Calculated properties

Calculations on SrFe2S4 in No. 87 with r2SCAN meta-GGA yield a lowest optical phonon frequency at Γ (imaginary shown as negative) of -64.08 cm^-1.

With PET-OMAD-S (machine-learned potential), we obtain for BaRhAl6 in No. 123 a lowest optical phonon frequency at Γ (imaginary shown as negative) of 84.37 cm^-1.

With MACE-MPA-0 (machine-learned potential), we obtain for Sr2Ru4Ge2AsP in No. 38 (+1% biaxial strain parallel to (100)) a lowest optical phonon frequency at Γ (imaginary shown as negative) of 84.77 cm^-1.

With rVV10, we obtain for PdAlF6 in No. 12 a lowest optical phonon frequency at Γ (imaginary shown as negative) of 87.86 cm^-1.

Calculations on BaAu2Bi2 in No. 11 with r2SCAN meta-GGA yield a lowest optical phonon frequency at Γ (imaginary shown as negative) of 27.49 cm^-1.

Calculations on Fr3CsBr4F4 in No. 38 with r2SCAN meta-GGA yield a lowest optical phonon frequency at Γ (imaginary shown as negative) of 26.79 cm^-1.

Calculations on InGa4Sb3As2 in No. 160 with PET-OMAD-S (machine-learned potential) yield a lowest optical phonon frequency at Γ (imaginary shown as negative) of 28.47 cm^-1.

Calculations on La2AsTe in No. 123 with HISS yield a lowest optical phonon frequency at Γ (imaginary shown as negative) of 64.78 cm^-1.